Calculated properties

crystal	symmetry	case	theory	remark	maximum zone-center phonon frequency (no LO-TO splitting) [cm-1]
KHI₂	#166	-	DFT (PBEsol)	doubtful: two programs disagree under PBEsol; without LO-TO splitting	869
iron(II) sulfide (FeS)	#129	-1% axial strain in the [100] direction	rVV10	without LO-TO splitting	394
Pt₃Cu	#139	-	HSE03	without LO-TO splitting	203
Pd₃S	#63	-	DFT (PBEsol)	without LO-TO splitting	379
CoGe₂N₂S₂	#12	P = 2 GPa	rVV10	without LO-TO splitting	663
TaPt₅	#12	(001) biaxial strain, ε = +3%	DFT (r2SCAN)	without LO-TO splitting	178
CsInCl₂	#15	-	PET-OMat-S (machine-learned potential)	doubtful: it relaxed to a cell whose proportions differ from the given one's by over 8%; without LO-TO splitting	138
HfCuRhIn	F-43m	-	hybrid DFT (HSE06)	without LO-TO splitting	167
Mg2CdHgTe4	P3m1	+2% biaxial strain in the (0001) plane, other dimensions held	hybrid DFT (HSE06)	without LO-TO splitting	254
Ca₂ZnNAs	#11	-	DFT (PBEsol)	without LO-TO splitting	625
Nb₂V₃Fe	#166	(0001) biaxial strain, ε = +3%	DFT (r2SCAN)	without LO-TO splitting	391
ordered AgIn₀.₅Ga₀.₅O₂	#58	-	DFT (r2SCAN)	without LO-TO splitting	672